NbRbBr2Cl4 [No. 2], element: Rb; PBEsol, harmonic; lowest zone-centre optic phonon wavenumber calculated with PBEsol (negative when imaginary) 30 cm⁻¹; highest Γ-point phonon frequency without LO-TO splitting (PBEsol) 338 cm⁻¹; minimum phonon wavenumber over wave vectors that double the unit cell (DFT-PBEsol, negative when imaginary) 9 cm⁻¹; PBEsol minimum phonon frequency ω_min (negative if imaginary, otherwise set to 0) 0 cm⁻¹; highest phonon frequency calculated with PBEsol 372 cm⁻¹; average phonon frequency (PBEsol) 133 cm⁻¹
Zn2PdSr [No. 63]; r2SCAN; density 6.24 g cm⁻³; energy above the convex hull of competing phases 14 meV/atom; energy of cohesion 2.69 eV per atom; N(E_F) 0.54 per eV per atom
Ga2BaSe2S2 [No. 66], temperature: 300; Boltzmann equation in PET-MAD, on a structure that the potential relaxed and DFT didn't; off-diagonal fraction κ_OD/κ_L at room temperature (phonon Boltzmann transport, MLFF) 4 %; four-phonon scattering fraction for heat-carrying phonons at room temperature (BTE, MLIP) 10 %; Λ_50 at room temperature (phonon BTE, MLIP) 20.0 nm
HfLu2Se4 [No. 65]; r²SCAN+rVV10, for the best-conducting or the mean polarisation (remark: above a zero of ε1 at 1.79 eV that is too damped to count); energy of the lowest-lying plasmon mode for the most conducting or the mean polarization 19.47 eV